DFT results

## W2MoLa3N6 (space group #12)
PET-OMAD-S (machine-learned potential) results
remark: doubtful: the cell and its end members may not have kept one structure
mixing energy relative to LaMoN2 and LaWN2 in the P4/mmm structure: -2.379 meV per atom